Computed values

crystal & space group & theory & result \\
\hline
Cs2Sb2B2O7 & P-3m1 & HSE06 & theoretical min. direct gap 4.40 eV \\
RbLiBeF4 & F-43m & r²SCAN & mass density 2.60 g/cc; energy above the convex hull of competing phases 29 meV per atom \\